compound  space group  system  theory  remark  surface energy per unit area [J/m²]
β-iron monoboride(210) surface  -  -  r²SCAN  -  2.16
GeSi2H  P-1  (111) surface  r²SCAN  -  0.97
Ag4TeO5  I-4m2  (112) surface  r²SCAN  -  0.64
CoAuO2  P63/mmc  (20-21) surface, no spin  r²SCAN  may be polar  1.45
Ag2SiO3  Cmc21  (100) surface  r²SCAN  -  0.42
colquiriite-type LiCaFeF6(11-20) surface  -  -  r²SCAN  -  0.73
ZrNb3Cr2Mn6(11-2) surface  Cm, monoclinic  -  r²SCAN  -  2.48
HgSe  Pnma  (211) surface  r2SCAN+rVV10  -  0.36